{"compound": "Sr₂Pd₂In₃ (001)", "space_group": "C2/m", "system": "t_film = 7.0 Å", "method": "PET-MAD-S 1.6 (machine-learned potential)", "surface energy per unit area [J/m^2]": 1.0}
{"compound": "URh₂Ge₂ (100)", "space_group": "P4/nmm", "system": "t_film = 6.2 Å", "method": "PBEsol+SOC", "remark": "not the ground state; doubtful: the cell's symmetry or starting geometry may have kept it from a lower structure", "surface energy per unit area [J/m^2]": 1.7}
{"compound": "OsBiSe (010)", "space_group": "P2₁/c", "system": "t_film = 12.8 Å", "method": "PET-OMat-S (machine-learned potential)", "surface energy per unit area [J/m^2]": 0.7}
{"compound": "FePt3Ga", "space_group": "C2/c", "system": "(001) surface, 6.6 Å film", "method": "PBEsol", "surface energy per unit area [J/m^2]": 1.7}
{"compound": "YS₂ (010)", "space_group": "C2/m", "system": "t_film = 6.4 Å", "method": "PET-OMat-S (machine-learned potential)", "surface energy per unit area [J/m^2]": 0.7}
{"compound": "PoSe₃ (001)", "space_group": "Im3̄m", "system": "t_film = 8.8 Å", "method": "HSE06", "remark": "doubtful: it includes the strain energy of another functional's geometry", "surface energy per unit area [J/m^2]": 0.1}
{"compound": "MgLa₂Cu₂ (101)", "space_group": "P4/mbm", "system": "t_film = 5.2 Å", "method": "r2SCAN", "surface energy per unit area [J/m^2]": 1.0}
{"compound": "PtBiS", "space_group": "P213", "system": "(001) surface, 6.3 Å film", "method": "MS-B86bl", "remark": "doubtful: it includes the strain energy of another functional's geometry", "surface energy per unit area [J/m^2]": 0.4}
{"compound": "Ba3Pt7Ga2", "space_group": "C2/m", "system": "(100) surface, 4.6 Å film", "method": "MACE-MPA-0 (machine-learned potential)", "surface energy per unit area [J/m^2]": 0.8}
{"compound": "SrAg2SeTe", "space_group": "P3m1", "system": "(11-20) surface, 6.8 Å film", "method": "MACE-MPA-0 (machine-learned potential)", "surface energy per unit area [J/m^2]": 0.4}
{"compound": "Ir₂PdGa₃ (101)", "space_group": "P4/mmm", "system": "t_film = 8.4 Å", "method": "PBEsol", "surface energy per unit area [J/m^2]": 1.9}
{"compound": "HfInSe₂ (112̄0)", "space_group": "R3m", "system": "t_film = 7.2 Å", "method": "r2SCAN", "remark": "doubtful: it includes the strain energy of another functional's geometry", "surface energy per unit area [J/m^2]": 0.6}